Task: estimate the PBE0-D3(BJ) on r²SCAN+rVV10 geometries result for the reaction Al-O + H2O → Al-OH + H-O of one molecule with one Al-O bond in Al2O3 (amorphous) (at one 1.83 Å bond selected for low transition-state and product energies, attacked Al coordinated by 5 O, leaving O by 3 Al, Al–O–Al angles of 118° and 148° to the breaking bond) (remark: barely checked against measurements; a learned potential made the glass; other bonds change too; probably about 0.2 eV too low, to judge by coupled cluster on molecules; the search is unsure in glasses with a metal; includes a lasting rearrangement of the glass).
Answer: transition-state energy relative to the gas-phase molecule and pristine glass -0.88 eV

Q: What does r²SCAN+rVV10 give for the reaction Hf(NMe2)4 → C8H23HfN4* + H* (by C-H scission; Hf(NMe2)4 = tetrakis(dimethylamido)hafnium) at a full inhibitor layer of benzaldehyde (bound by benzaldehyde → C7H5O* + ½ H2; 2.0 per nm²) on W (110), bare (supercell area of 1.48 nm²) (remark: not checked against measurements)?
A: The transition-state energy relative to the separated reactants is -0.43 eV, the activation barrier relative to the adsorbed state is 0.53 eV, the increase in TS energy caused by the inhibitor, relative to the uninhibited surface, each at its best site is 3.19 eV and the reaction energy from the separated reactants to the adsorbed products is -1.41 eV.

Q: What does rev-vdW-DF2//r²SCAN+rVV10 give for the reaction [C4H12NSi]* + Ru(chd)(CO)3 → [C4H12NSi]Ru(chd)(CO)2* + CO (Ru(chd)(CO)3 = tricarbonyl(1,3-cyclohexadiene)ruthenium) at a full inhibitor layer of bis(dimethylamino)dimethylsilane (bound by SiMe2(NMe2)2 + H* → SiC4H12N* + C2H7N; 2.1 per nm²) on amorphous SiO2 with 4.1 OH/nm² (supercell area of 1.45 nm²) (remark: not checked against measurements; an unconfirmed saddle; one patch of a glass that a learned potential made; the slab has a lower form)?
A: The transition-state energy relative to the separated reactants is 1.27 eV and the activation barrier relative to the adsorbed state is 1.95 eV.

Task: estimate the r²SCAN+rVV10 result for the reaction Ti-O + HF → Ti-F + H-O of one molecule with one Ti-O bond in TiO2 (amorphous) (one scissile bond of 1.88 Å selected for a low-lying transition state, with 6 O around the target Ti and 3 Ti around the leaving O, whose other bonds are at 94° and 131° to it) (remark: barely checked against measurements; a learned potential made the glass; probably about 0.2 eV too low, to judge by coupled cluster on molecules; the search is unsure in glasses with a metal; the attacked bond doesn't fully break; a higher saddle may lie on the way).
Answer: transition-state energy relative to the gas-phase molecule and pristine glass -0.13 eV and E_TS − E(lowest state of the molecule beside the bond) 0.27 eV

Q: What does r²SCAN+rVV10 give for the reaction Si-O + HCl → Si-Cl + H-O of one molecule with one Si-O bond in porous OSG (SiCOH) network of composition Si27C18O45H54 with three Si atoms for every two methyl groups (one representative site, d(Si–O) = 1.62 Å, ∠Si–O–Si = 141°, attacked Si bound to 3 O + 1 C, leaving O to 2 Si) (remark: barely checked against measurements; the glass is a bond-switching model; probably about 0.2 eV too low, to judge by coupled cluster on molecules)?
A: The transition-state energy relative to the gas-phase molecule and pristine glass is 1.16 eV and the E_TS − E(lowest state of the molecule beside the bond) is 1.50 eV.

Task: estimate the optB88-vdW//r²SCAN+rVV10 result for the reaction HfCp(NMe2)3 → C11H22HfN3* + H* (by C-H scission; HfCp(NMe2)3 = (cyclopentadienyl)tris(dimethylamido)hafnium) at a full inhibitor layer of acetic acid (bound by AcOH → C2H3O2* + ½ H2; 6.7 per nm²), less one molecule per cell, on Cu (111), bare (supercell area of 1.48 nm²) (remark: not checked against measurements; an unconfirmed saddle).
Answer: transition-state energy relative to the separated reactants 0.40 eV, activation barrier relative to the adsorbed state 1.27 eV and increase in TS energy caused by the inhibitor, relative to the uninhibited surface, each at its best site 0.93 eV

Task: estimate the rev-vdW-DF2//r²SCAN+rVV10 result for the reaction Ru(tmm)(CO)3 → Ru(tmm)(CO)2* + CO (Ru(tmm)(CO)3 = tricarbonyl(trimethylenemethane)ruthenium) at a full inhibitor layer of CF3COOH (bound by CF3COOH + NH2* → C2O2F3* + NH3; 3.4 per nm²) on amorphous Si3N4 with 4.3 NH2 and 4.3 NH per nm² (1.16 nm² cell) (remark: not checked against measurements; its edge-sharing tetrahedra may be unusually reactive; one patch of a glass that a learned potential made; the slab has a lower form).
Answer: transition-state energy relative to the separated reactants 1.98 eV, activation barrier relative to the adsorbed state 2.40 eV, increase in TS energy caused by the inhibitor, relative to the uninhibited surface, each at its best site 1.00 eV, reaction energy from the separated reactants to the adsorbed products 1.74 eV and net reaction energy with reactants and products at infinite separation 1.86 eV

Q: What does r²SCAN+rVV10 give for the reaction [C6H17N2Si]* + Ta(NMe2)5 → NMe2* + [C6H17N2Si]Ta(NMe2)4* (Ta(NMe2)5 = pentakis(dimethylamido)tantalum) at a full inhibitor layer of bis(dimethylamino)dimethylsilane (bound by SiMe2(NMe2)2 → SiC6H17N2* + ½ H2; 1.9 per nm²), less one molecule per cell, on Ru (0001), bare (supercell area of 1.57 nm²) (remark: not checked against measurements; a structure isn't fully relaxed; from a constrained structure, not a true saddle)?
A: The transition-state energy relative to the separated reactants is 1.98 eV and the activation barrier relative to the adsorbed state is 3.23 eV.

Task: estimate the HSE06-D3(BJ)//r²SCAN+rVV10 result for the reaction Ru(tmm)(CO)3 → Ru(tmm)(CO)2* + CO (Ru(tmm)(CO)3 = tricarbonyl(trimethylenemethane)ruthenium) at a full inhibitor layer of (dimethylamino)trimethylsilane (bound by SiMe3(NMe2) + H* → SiC3H9* + C2H7N; 2.7 per nm²) on OH-terminated a-MoO3 (4.1 OH/nm²) as a model for molybdenum native oxide (supercell area of 1.46 nm²) (remark: not checked against measurements; one patch of a glass that a learned potential made).
Answer: transition-state energy relative to the separated reactants 1.50 eV, activation barrier relative to the adsorbed state 2.02 eV, increase in TS energy caused by the inhibitor, relative to the uninhibited surface, each at its best site 0.19 eV, reaction energy from the separated reactants to the adsorbed products 1.26 eV and net reaction energy with reactants and products at infinite separation 1.47 eV

Task: estimate the optB88-vdW//r²SCAN+rVV10 result for the reaction N-H* + MoO2(acac)2 → N-MoO2(acac)* + Hacac (MoO2(acac)2 = bis(acetylacetonato)dioxomolybdenum) on AlN(0001) surface terminated by NH2 on three quarters of the top Al and by NH3 on the remaining quarter (supercell area of 1.00 nm²) (remark: r2SCAN+rVV10 missed its lab check on barriers; a higher saddle may lie on the way; an unconfirmed saddle; the polar slab has an unscreened field).
Answer: transition-state energy relative to the separated reactants 0.73 eV

Task: estimate the optB88-vdW//r²SCAN+rVV10 result for the reaction Ru(tmm)(CO)3 → C7H5O3Ru* + H* (by C-H scission; Ru(tmm)(CO)3 = tricarbonyl(trimethylenemethane)ruthenium) at a full inhibitor layer of ethanol (bound by EtOH → C2H5O* + ½ H2; 4.2 per nm²), less one molecule per cell, on Pt (111), bare (supercell area of 1.67 nm²) (remark: not checked against measurements).
Answer: transition-state energy relative to the separated reactants 0.62 eV, activation barrier relative to the adsorbed state 1.41 eV, increase in TS energy caused by the inhibitor, relative to the uninhibited surface, each at its best site 2.83 eV and reaction energy from the separated reactants to the adsorbed products 0.18 eV

Task: estimate the r²SCAN+rVV10 result for the reaction MoO2Cl2 → MoO2Cl* + Cl* at a full inhibitor layer of trimethoxy(propyl)silane (bound by Si(nPr)(OMe)3 → SiC5H13O2* + CH2O* + ½ H2; 2.0 per nm²) on Mo (110), bare (supercell area of 1.54 nm²) (remark: not checked against measurements; the inhibitors move aside, over an unknown barrier; the top may be a constrained point on the way into the layer).
Answer: transition-state energy relative to the separated reactants -0.60 eV

Q: What does r²SCAN+rVV10 give for the reaction Si-C + H2O → Si-OH + H-C of one molecule with one Si-C bond in amorphous SiBCN with 8% H (modelled as Si28B24N54C8H10) (at one 1.93 Å bond picked for a low transition state, with the attacked Si bonded to 3 N and 1 C, and the leaving C to 2 B and 2 Si at angles of 95°, 112° and 129° to the bond) (remark: barely checked against measurements; the glass is a bond-switching model; other bonds change too; this glass's gap and easiest reactions may be those of defects; probably about 0.2 eV too low, to judge by coupled cluster on molecules; a higher saddle may lie on the way)?
A: The transition-state energy relative to the gas-phase molecule and pristine glass is -0.36 eV and the E_TS − E(lowest state of the molecule beside the bond) is 0.37 eV.

Task: estimate the rev-vdW-DF2//r²SCAN+rVV10 result for the reaction O-H* + Ru(tmm)(CO)3 → O-Ru(CO)3(tmm·H)* (Ru(tmm)(CO)3 = tricarbonyl(trimethylenemethane)ruthenium) at a full inhibitor layer of acetylacetone (enol) (bound by Hacac + OH* → C5H7O2* + H2O; 3.1 per nm²) on amorphous Ta2O5 with 4.7 OH/nm² (supercell area of 1.27 nm²) (remark: not checked against measurements; one patch of a glass that a learned potential made; the slab has a lower form).
Answer: transition-state energy relative to the separated reactants 1.30 eV, activation barrier relative to the adsorbed state 1.92 eV, increase in TS energy caused by the inhibitor, relative to the uninhibited surface, each at its best site 0.96 eV and reaction energy from the separated reactants to the adsorbed products 0.26 eV

Task: estimate the PBE0-D3(BJ) on r²SCAN+rVV10 geometries result for the reaction Si-O + H2O → Si-OH + H-O of one molecule with one Si-O bond in amorphous Na2Si2O5 (at one 1.57 Å bond picked for a low transition state, with the attacked Si bonded to 4 O, and the leaving O to 1 Si and 3 Na at angles of 119°, 119° and 120° to the bond) (remark: barely checked against measurements; a learned potential made the glass; other bonds change too; probably about 0.2 eV too low, to judge by coupled cluster on molecules; the search is unsure in glasses with a metal; the attacked bond doesn't fully break).
Answer: transition-state energy relative to the gas-phase molecule and pristine glass 0.08 eV

Q: What does PBE0-D3(BJ) on r²SCAN+rVV10 geometries give for the reaction Si-O + HF → Si-F + H-O of one molecule with one Si-O bond in fluorosilicate glass (SiOF) with 7 atomic percent fluorine (model composition Si36F8O68) (lowest-lying among such bonds considered) (remark: barely checked against measurements; the glass is a bond-switching model; probably about 0.2 eV too low, to judge by coupled cluster on molecules; the attacked bond doesn't fully break)?
A: The transition-state energy relative to the gas-phase molecule and pristine glass is 0.73 eV.

Task: estimate the r²SCAN+rVV10 result for the reaction Si-N + HBr → Si-Br + H-N of one molecule with one Si-N bond in amorphous Si36N22C28H54 (SiCN:H, [H] = 39 at.%) (lowest-lying among such bonds considered) (remark: barely checked against measurements; the glass is a bond-switching model; probably about 0.2 eV too low, to judge by coupled cluster on molecules).
Answer: transition-state energy relative to the gas-phase molecule and pristine glass -0.12 eV

Q: What does r²SCAN+rVV10 give for the reaction Si-O + H2O → Si-OH + H-O of one molecule with one Si-O bond in Al2SiO5 (amorphous) (on average for 3 bonds taken as representative) (remark: barely checked against measurements; a learned potential made the glass; probably about 0.2 eV too low, to judge by coupled cluster on molecules; the search is unsure in glasses with a metal; at some sites the attacked bond doesn't fully break; at some sites a higher saddle may lie on the way)?
A: The transition-state energy relative to the gas-phase molecule and pristine glass is 1.32 eV.

Task: estimate the r²SCAN+rVV10 result for the reaction Ru(tmm)(CO)3 → Ru(tmm)(CO)2* + CO (Ru(tmm)(CO)3 = tricarbonyl(trimethylenemethane)ruthenium) at a full inhibitor layer of acetic acid (bound by AcOH + OH* → C2H3O2* + H2O; 5.6 per nm²) on Cu2O(100) surface bearing 5.6 bridging OH groups per nm², representing the native oxide of copper (supercell area of 1.43 nm²) (remark: not checked against measurements; a surface atom is drawn up, over an unknown barrier; from a constrained structure, not a true saddle; its electronic state is in doubt).
Answer: transition-state energy relative to the separated reactants 3.37 eV, activation barrier relative to the adsorbed state 3.84 eV and increase in TS energy caused by the inhibitor, relative to the uninhibited surface, each at its best site 2.91 eV

Task: estimate the optB88-vdW//r²SCAN+rVV10 result for the reaction Ru(EtCp)2 → C14H17Ru* + H* (by C-H scission, on the surface's metal atoms; Ru(EtCp)2 = bis(ethylcyclopentadienyl)ruthenium) at a full inhibitor layer of 1,3-dimethylimidazol-2-ylidene (bound by IMe → C5H7N2* + ½ H2; 3.4 per nm²) on TiN(100) (clean surface) (supercell area of 1.78 nm²) (remark: not checked against measurements).
Answer: transition-state energy relative to the separated reactants 1.16 eV and increase in TS energy caused by the inhibitor, relative to the uninhibited surface, each at its best site 0.95 eV

Q: What does rev-vdW-DF2 on r²SCAN+rVV10 geometries give for the reaction Si-O + NH3 → Si-NH2 + H-O of one molecule with one Si-O bond in BPSG with an atomic ratio B:P:Si = 3:2:14 (modeled as Si28B6P4O75) (site selected as typical, Si–O distance 1.61 Å, first shell of 4 O for the attacked Si and 2 Si for the leaving O, Si–O–Si = 139°) (remark: barely checked against measurements; the glass is a bond-switching model; probably about 0.2 eV too low, to judge by coupled cluster on molecules; a higher saddle may lie on the way)?
A: The transition-state energy relative to the gas-phase molecule and pristine glass is 1.34 eV and the E_TS − E(lowest state of the molecule beside the bond) is 1.80 eV.

Q: What does ωB97M-V//r²SCAN+rVV10 give for the reaction Hf(NEtMe)4 → HfC12H32N4(H)* (in which the surface's O-H bond parts, with what it took from the surface in brackets; Hf(NEtMe)4 = tetrakis(ethylmethylamido)hafnium) at a full inhibitor layer of (dimethylamino)trimethylsilane (bound by SiMe3(NMe2) + H* → SiC3H9* + C2H7N; 2.5 per nm²), less one molecule per cell, on amorphous HfO2 with 6.7 OH per nm² (1.19 nm² cell) (remark: not checked against measurements; one patch of a glass that a learned potential made)?
A: The transition-state energy relative to the separated reactants is -0.48 eV and the increase in TS energy caused by the inhibitor, relative to the uninhibited surface, each at its best site is 1.17 eV.

Q: What does HSE06-D3(BJ)//r²SCAN+rVV10 give for the reaction [C2H5O]* + MoO2Cl2 → Cl* + [C2H5O]MoO2Cl at a full inhibitor layer of ethanol (bound by EtOH + OH* → C2H5O* + H2O; 3.4 per nm²) on amorphous WO3, OH coverage 4.1 nm⁻² (native WOx model) (supercell area of 1.46 nm²) (remark: not checked against measurements; from a constrained structure, not a true saddle; one patch of a glass that a learned potential made; the products lie above the transition state)?
A: The transition-state energy relative to the separated reactants is 0.84 eV.

Q: What does r²SCAN+rVV10 give for the reaction Ru(EtCp)2 → C14H17Ru* + H* (by C-H scission; Ru(EtCp)2 = bis(ethylcyclopentadienyl)ruthenium) at a full inhibitor layer of aniline (bound by aniline → C6H6N* + ½ H2; 3.4 per nm²), less one molecule per cell, on bare WC(0001), ending in W (supercell area of 0.88 nm²) (remark: not checked against measurements)?
A: The transition-state energy relative to the separated reactants is -0.61 eV, the increase in TS energy caused by the inhibitor, relative to the uninhibited surface, each at its best site is 2.04 eV and the reaction energy from the separated reactants to the adsorbed products is -1.62 eV.